At the transition-state theory on r2SCAN+rVV10 level, the reaction AlCl3(g) → AlCl2* + Cl* (dissociative adsorption; AlCl2 goes to the In atom and Cl to the N atom) at two bonded surface atoms (bare In and bare N) on clean InN (11-20) (surface cell area 1.40 nm²) (remark: this method missed its lab check on barriers; a lower path may exist) shows a common logarithm of the rate constant in s⁻¹ for the adsorbed reactant to cross the barrier at 400 °C of -11.1, a common logarithm of the rate constant in s⁻¹ for the adsorbed reactant to cross the barrier at 550 °C of -6.4 and a common logarithm of the rate constant in s⁻¹ for the adsorbed reactant to cross the barrier at 700 °C of -3.2.
According to transition-state theory on HSE06-D3(BJ)//r2SCAN+rVV10 with a ωB97M-V cluster correction, the reaction Si-H* + InMe3 → Si-InMe2* + CH4 (ligand exchange on a hydrogen-ended surface) on 4H-SiC(0001), with one H on each top Si atom (0.98 nm² cell) (remark: not checked against measurements; on the hexagonally stacked one of this polytype's two terraces) has a lg(k/s⁻¹) for passage over the barrier from the adsorbed state at 300 °C of -5.1 and a lg(k/s⁻¹) for passage over the barrier from the adsorbed state at 400 °C of -2.5.
According to transition-state theory on RPBE//r2SCAN+rVV10, the etch step (*Ge)2(*GeH)Ge(SH) + HF(g) + H2O(g) → (*Ge)(*GeH)GeF(SH) + *GeH + H2O(g) (HF breaking the Ge-Ge back bond, with H2O as the proton's relay) on Ge(100)-(2×1), with one SH and one H on each dimer, and every SH on the same side of the row (at a site where one Ge atom starts bonded to S at 2.26, Ge at 2.45, Ge at 2.46, Ge at 2.50 Å, 1.28 nm² cell) (remark: r2SCAN+rVV10 missed its lab check on barriers) has a lg(k/s⁻¹) at 25 °C, reactant already adsorbed of -22.9, a lg(k/s⁻¹) at 250 °C, reactant already adsorbed of -8.3 and a lg(k/s⁻¹) at 600 °C, reactant already adsorbed of -0.5.
According to transition-state theory on rev-vdW-DF2//r2SCAN+rVV10, the reaction O-Sb(NMe2)2* + H2O + H2O → O-Sb(NMe2)(OH)* + HNMe2 + H2O (co-reactant's ligand exchange; following O-H* + Sb(NMe2)3 → O-Sb(NMe2)2* + HNMe2; the grafted Sb is bonded to one O of the surface) on α-cristobalite SiO$_2$(101) surface with a single-silanol density of 4.9 nm⁻² (surface cell area 1.63 nm²) (remark: r2SCAN+rVV10 missed its lab check on barriers; the products lie above the transition state) has a common logarithm of the rate constant in s⁻¹ for the adsorbed reactant to cross the barrier at 100 °C of 8.2, a common logarithm of the rate constant in s⁻¹ for the adsorbed reactant to cross the barrier at 200 °C of 8.9, a common logarithm of the rate constant in s⁻¹ for the adsorbed reactant to cross the barrier at 300 °C of 9.3 and a common logarithm of the rate constant in s⁻¹ for the adsorbed reactant to cross the barrier at 400 °C of 9.6.
According to transition-state theory on HSE06-D3(BJ)//r2SCAN+rVV10, the etch step (*Si)(*SiH)SiI2 → the surface without it + SiI2(g) (SiI2 leaving; once the site has reacted with 1 HI) on (110)-oriented silicon in which every top surface atom carries one H atom (1.25 nm² supercell) (remark: r2SCAN+rVV10 missed its lab check on barriers) has a common logarithm of the barrier-crossing rate coefficient in s⁻¹ at 25 °C of -10.7, a common logarithm of the barrier-crossing rate coefficient in s⁻¹ at 250 °C of -0.1 and a common logarithm of the barrier-crossing rate coefficient in s⁻¹ at 600 °C of 5.5.
According to transition-state theory on rev-vdW-DF2//r2SCAN+rVV10, the reaction H2S → SH* + H* (dissociative adsorption) on bare TiO$_2$(110) (rutile) (surface cell area 1.15 nm²) (remark: r2SCAN+rVV10 missed its lab check on barriers; sensitive to the slab's thickness) has a common logarithm of the rate constant in s⁻¹ for the adsorbed reactant to cross the barrier at 100 °C of 11.2, a common logarithm of the rate constant in s⁻¹ for the adsorbed reactant to cross the barrier at 200 °C of 11.4, a common logarithm of the rate constant in s⁻¹ for the adsorbed reactant to cross the barrier at 300 °C of 11.5 and a common logarithm of the rate constant in s⁻¹ for the adsorbed reactant to cross the barrier at 400 °C of 11.6.
According to transition-state theory on HSE06-D3(BJ)//r2SCAN+rVV10 with a ωB97M-V cluster correction, the etch step (*N)2Si(OH)2 + H2O(g) + H2O(g) → (*N)Si(OH)3 + *NH + H2O(g) (H2O breaking the Si-N back bond, with a second H2O as the proton's relay; once the site has reacted with 1 H2O) on β-Si3N4(10-10) with 4.5 NH2 and 4.5 NH per nm² (1.32 nm² cell) (remark: r2SCAN+rVV10 missed its lab check on barriers) has a log10 of the rate constant in s⁻¹ for passage from the adsorbed state through the TS at 25 °C of -34.6, a log10 of the rate constant in s⁻¹ for passage from the adsorbed state through the TS at 250 °C of -15.0 and a log10 of the rate constant in s⁻¹ for passage from the adsorbed state through the TS at 600 °C of -4.6.
According to transition-state theory on rev-vdW-DF2//r2SCAN+rVV10, the reaction WF5* → WF4* + F* (further dissociation; following WF6 → WF5* + F*; the grafted W is bonded to five Co of the surface) on bare Co(0001) (0.84 nm² cell) (remark: not checked against measurements) has a lg(k/s⁻¹) at 100 °C of 11.5, a lg(k/s⁻¹) at 200 °C of 11.8, a lg(k/s⁻¹) at 300 °C of 12.0 and a lg(k/s⁻¹) at 400 °C of 12.2.
At the transition-state theory on r2SCAN+rVV10 level, the reaction NH3(g) → NH2* + H* (dissociative adsorption; NH2 goes to the Sc atom and H to the N atom) at two bonded surface atoms (bare Sc and bare N) on clean GaN (10-10) (surface cell area 1.32 nm²) (remark: this method missed its lab check on barriers) shows a common logarithm of the rate constant in s⁻¹ for the adsorbed reactant to cross the barrier at 700 °C of 9.9, a common logarithm of the rate constant in s⁻¹ for the adsorbed reactant to cross the barrier at 900 °C of 10.4 and a common logarithm of the rate constant in s⁻¹ for the adsorbed reactant to cross the barrier at 1100 °C of 10.9.
At the transition-state theory on ωB97M-V//r2SCAN+rVV10 level, the ligand transfer F* + AlCl3 → Cl* + AlFCl2, which hands Cl to a top Al atom (originally bonded to 2 O and 2 F) on a-Al$_2$O$_3$ with 7.2 F/nm² (surface unit cell of 1.11 nm²) (remark: r2SCAN+rVV10 missed its lab check on barriers; one patch of a glass that a learned potential made; the barrier may be largely the molecule's release from another site; the products lie above the transition state; the surface is metastable, as it has a lower form) shows a lg(k/s⁻¹) at 150 °C, reactant already adsorbed of 2.2, a lg(k/s⁻¹) at 250 °C, reactant already adsorbed of 4.1 and a lg(k/s⁻¹) at 350 °C, reactant already adsorbed of 5.4.
According to transition-state theory on RPBE//r2SCAN+rVV10, the reaction N2H4 → NHNH2* + H* (dissociative adsorption) on clean tantalum (110) surface (surface cell area 1.23 nm²) (remark: r2SCAN+rVV10 missed its lab check on barriers) has a common logarithm of the rate constant in s⁻¹ for the adsorbed reactant to cross the barrier at 100 °C of 8.2, a common logarithm of the rate constant in s⁻¹ for the adsorbed reactant to cross the barrier at 200 °C of 9.1, a common logarithm of the rate constant in s⁻¹ for the adsorbed reactant to cross the barrier at 300 °C of 9.7 and a common logarithm of the rate constant in s⁻¹ for the adsorbed reactant to cross the barrier at 400 °C of 10.1.
At the transition-state theory on r2SCAN+rVV10 level, the etch step *OH + *OH → *O + H2O(g) (H2O forming from OH and a neighbouring OH; once the site has reacted with 2 HCl) on In$_2$O$_3$(111) (bixbyite, Ia-3, clean surface) (1.78 nm² supercell) (remark: not checked against measurements; the initial surface may have a lower form; the products lie above the transition state) shows a common logarithm of the barrier-crossing rate coefficient in s⁻¹ at 25 °C of -11.5, a common logarithm of the barrier-crossing rate coefficient in s⁻¹ at 250 °C of -0.9 and a common logarithm of the barrier-crossing rate coefficient in s⁻¹ at 600 °C of 4.6.
At the transition-state theory on ωB97M-V//r2SCAN+rVV10 level, the reaction AlMe3 → AlMe2* + Me* (dissociative adsorption) on bare wurtzite ZnO(10-10) (1.34 nm² cell) (remark: r2SCAN+rVV10 missed its lab check on barriers) shows a common logarithm of the rate constant in s⁻¹ for the adsorbed reactant to cross the barrier at 100 °C of -6.0, a common logarithm of the rate constant in s⁻¹ for the adsorbed reactant to cross the barrier at 200 °C of -1.9, a common logarithm of the rate constant in s⁻¹ for the adsorbed reactant to cross the barrier at 300 °C of 0.7 and a common logarithm of the rate constant in s⁻¹ for the adsorbed reactant to cross the barrier at 400 °C of 2.6.
At the transition-state theory on rev-vdW-DF2//r2SCAN+rVV10 level, the reaction N2H4 → NH2* + NH2* (dissociative adsorption) on bare Cu(100) (1.01 nm² cell) (remark: r2SCAN+rVV10 missed its lab check on barriers) shows a common logarithm of the rate constant in s⁻¹ for the adsorbed reactant to cross the barrier at 400 °C of 8.8.
At the transition-state theory on HSE06-D3(BJ)//r2SCAN+rVV10 level, the reaction Zn(CH3)2(g) → ZnCH3* + CH3* (dissociative adsorption; ZnCH3 goes to the Sb atom and CH3 to the Ga atom) at two bonded surface atoms (bare Ga and bare Sb) on clean GaSb (110) (surface cell area 1.58 nm²) (remark: r2SCAN+rVV10 missed its lab check on barriers) shows a common logarithm of the rate constant in s⁻¹ for the adsorbed reactant to cross the barrier at 400 °C of 10.4, a common logarithm of the rate constant in s⁻¹ for the adsorbed reactant to cross the barrier at 550 °C of 10.7 and a common logarithm of the rate constant in s⁻¹ for the adsorbed reactant to cross the barrier at 700 °C of 11.0.
At the transition-state theory on RPBE//r2SCAN+rVV10 level, the reaction OH* + HCOOH → O2CH* + H2O (surface group's replacement) on hydroxylated rutile SnO$_2$(110) at terminal and bridging OH coverages of 4.7 and 4.7 per nm² (surface cell area 1.29 nm²) (remark: not checked against measurements; sensitive to the slab's thickness) shows a common logarithm of the rate constant in s⁻¹ for the adsorbed reactant to cross the barrier at 300 °C of 0.2.
At the transition-state theory on RPBE//r2SCAN+rVV10 level, the reaction F* + H* → HF(g) (recombinative desorption) at two bonded surface atoms (Ge-F and Sn-H) on H/Ge(110) surface, H-covered everywhere but the reaction site (surface cell area 1.36 nm²) (remark: r2SCAN+rVV10 missed its lab check on barriers) shows a lg(k/s⁻¹) at 300 °C of -2.4, a lg(k/s⁻¹) at 400 °C of -0.1 and a lg(k/s⁻¹) at 500 °C of 1.6.
At the transition-state theory on r2SCAN+rVV10 level, the etch step *RuO2Cl + *Cl → RuO2Cl2(g) (the Ru is an adatom, and takes Cl from the terrace) on Ru(10-10) at a terrace loading of 6.5 Cl/nm² (surface unit cell of 0.92 nm²) (remark: not checked against measurements; a higher saddle may lie on the way; r2SCAN+rVV10's magnetism here may be an artefact; the products lie above the transition state; the saddle may be that of another motion) shows a log10[k(25 °C)/s⁻¹] for crossing the barrier of -0.5, a log10[k(250 °C)/s⁻¹] for crossing the barrier of 5.1 and a log10[k(600 °C)/s⁻¹] for crossing the barrier of 8.1.
According to transition-state theory on r2SCAN+rVV10, the etch step (*Ge)SiCl3 + Cl(g) → *Ge• + SiCl4(g) (Cl• breaking the last Si-Ge back bond, from the Si side; once the site has reacted with 2 Cl2) on Cl-terminated Si$_{0.5}$Ge$_{0.5}$(100)-(2×1) surface with one Cl per dimer atom (at a site where one Si atom starts bonded to Cl at 2.07, Cl at 2.07, Cl at 2.09, Cl at 2.68, Ge at 2.55 Å, 1.22 nm² cell) (remark: this method missed its lab check on barriers; includes the strain of a crowded layer; one random arrangement of the alloy; semilocal DFT tends to lower or remove radicals' barriers) has a lg(k/s⁻¹) at 25 °C, reactant already adsorbed of 5.8, a lg(k/s⁻¹) at 250 °C, reactant already adsorbed of 8.7 and a lg(k/s⁻¹) at 600 °C, reactant already adsorbed of 10.2.
According to transition-state theory on r2SCAN+rVV10, the etch step ClF3(g) → ClF2 (on 1 S and 1 Zn) + F (on 1 Zn) (ClF3 breaking its Cl-F bond) on bare zinc-blende ZnS(110) (1.22 nm² cell) (remark: not checked against measurements; a barrierless path may exist) has a lg(k/s⁻¹) at 25 °C, reactant already adsorbed of 11.1, a lg(k/s⁻¹) at 250 °C, reactant already adsorbed of 11.6 and a lg(k/s⁻¹) at 600 °C, reactant already adsorbed of 11.9.
At the transition-state theory on ωB97M-V//r2SCAN+rVV10 level, the reaction Al(CH3)2* + H* → AlCH3* + CH4(g) (elimination from an adsorbed fragment; the group's CH3 leaves with the other site's H) at two bonded surface atoms (Ga-H and N-Al(CH3)2) on otherwise bare GaN(10-10) (surface cell area 1.32 nm²) (remark: not checked against measurements; the surface rearranged as it relaxed) shows a common logarithm of the rate constant in s⁻¹ for going from the path's initial state over the barrier at 700 °C of 0.6, a common logarithm of the rate constant in s⁻¹ for going from the path's initial state over the barrier at 900 °C of 2.9 and a common logarithm of the rate constant in s⁻¹ for going from the path's initial state over the barrier at 1100 °C of 4.5.
At the transition-state theory on r2SCAN+rVV10 level, the ligand transfer Cl* + SiI(CH3)3 → I* + SiCl(CH3)3, which hands I to a top Ni atom (originally bonded to 5 Cl) on NiCl$_2$(10-14) (surface unit cell of 1.44 nm²) (remark: this method missed its lab check on barriers) shows a lg(k/s⁻¹) at 150 °C, reactant already adsorbed of -0.3, a lg(k/s⁻¹) at 250 °C, reactant already adsorbed of 2.1 and a lg(k/s⁻¹) at 350 °C, reactant already adsorbed of 3.8.
According to transition-state theory on RPBE//r2SCAN+rVV10, the reaction S (adatom) + Ge (top layer) → S (top layer) + Ge (adatom) (an adatom's exchange into the top layer) on clean Ge(001)-(2×1) (surface cell area 2.56 nm²) (remark: not checked against measurements) has a lg(k/s⁻¹) at 300 °C of 4.7, a lg(k/s⁻¹) at 400 °C of 6.0 and a lg(k/s⁻¹) at 500 °C of 6.9.
According to transition-state theory on HSE06-D3(BJ)//r2SCAN+rVV10, the etch step (*O)SiF3 + HCl(g) → *OH + SiClF3(g) (HCl breaking the last Si-O back bond; once the site has reacted with 2 HF; the site also has a dative bond to *NH2) on a-Si$_2$N$_2$O (1.7 NH$_2$ nm⁻², 3.4 OH nm⁻², 3.4 NH nm⁻²) (Si centre, initial d(Si–F) = 1.64, 1.64, 1.67 Å, d(Si–N) = 1.75 Å, d(Si–O) = 1.77 Å, breaking the bond initially 1.77 Å long, 1.18 nm² cell) (remark: r2SCAN+rVV10 missed its lab check on barriers; a higher saddle may lie on the way; a proton is already shared or passed in the adsorbed state; its edge-sharing tetrahedra may be unusually reactive; one patch of a glass that a learned potential made; one site of one small amorphous model; other bonds change too; the reference surface relaxed to a lower form; the surface is metastable, as it has a lower form) has a log10 of the rate constant in s⁻¹ for passage from the adsorbed state through the TS at 25 °C of -34.9, a log10 of the rate constant in s⁻¹ for passage from the adsorbed state through the TS at 250 °C of -14.2 and a log10 of the rate constant in s⁻¹ for passage from the adsorbed state through the TS at 600 °C of -3.1.